Task: estimate the transition-state theory on PBEsol result for a single adatom of Cu at a step of type A (square microfacet) on Ru(0001) (remark: the same calculation in r2SCAN+rVV10 missed its lab check on barriers).
Answer: hopping rate per path along the step edge, at its foot, at 25 °C 2900 s⁻¹, hopping rate per path along the step edge, at its foot, at 100 °C 210000 s⁻¹, hopping rate per path along the step edge, at its foot, at 250 °C 2.8e+07 s⁻¹ and hopping rate per path along the step edge, at its foot, at 400 °C 4.3e+08 s⁻¹

Q: What does DFT-HSE06 give for the silver interstitial in baddeleyite-type HfO2 (spin magnetic moments of 1 and 0 μB in charge states 0 and -1, respectively) (remark: one charge is never the lowest (negative U); one vibration describes it poorly; such values missed their lab check)?
A: The S_HR in charge state 0, from the geometry of charge state -1 is 56, the effective phonon frequency ħΩ for charge state 0 in the 0/-1 configuration coordinate diagram is 22 meV, the S_HR in charge state -1, from the geometry of charge state 0 is 41 and the effective phonon frequency ħΩ for charge state -1 in the 0/-1 configuration coordinate diagram is 20 meV.